Computed values

InAlWO6 [P-31c] by HSE06 hybrid DFT → calculated band gap Eg 4.01 eV
Ba2SrWO6 [C2/m] by HSE06 hybrid DFT → calculated lowest direct bandgap 4.476 eV
Ba2AgAuIn [Imm2], uniaxial ε_[010] = +2.4%, ε⊥ = 0 by DFT (PBEsol) → N(E) within ~0.2 eV of EF 0.681 states/eV per atom, strain-induced change in total energy 2.687 meV per atom, uniaxial normal stress (compression negative) 1.265 GPa
HfVS2Se2 [P-3m1], with the lattice vectors of HfTaS2Se2 by HSE06 hybrid DFT → net magnetic moment μ 0.17 μB/atom
NiCo6Ge [P-6m2] by PBEsol+DMFT → calculated band gap Eg 0.00 eV
NbNi5Mo6 [Immm] by PET-OMat-S (machine-learned potential) → average volume per atom 14.0 Å^3/atom
Hf3Pd4Si4 [Immm], with the lattice vectors of Nb3Pd4Si4 by DFT (PBEsol) → calculated band gap Eg 0.00 eV
Cs3RbOCl2 [Immm] by DSH → calculated lowest direct bandgap 3.811 eV
Ge2Sn3ZnO6 [P4mm], P = 0.5 GPa by r2SCAN+rVV10 → average volume per atom 15.4 Å^3/atom
RuCo2Si4 [R-3m] by DFT-LDA → N(E) within ~0.2 eV of EF 0.469 states/eV per atom
Co6RuNi [Pmm2] by r2SCAN meta-GGA → calculated density 9.591 g/cm³, avg. NN distance rNN 2.454 Å, a 2.495 Å, lattice parameter b 8.150 Å, cell parameter along the c axis 4.372 Å, average Ru-site bond length (12 nearest neighbors) 2.531 Å
Pb4Se3Te [Cm] by DFT (PBEsol) (remark: doubtful: the cells may differ in a second way, such as a distortion that only some of them made, so their differences needn't come from the stated change) → average volume per atom 29.8 Å^3/atom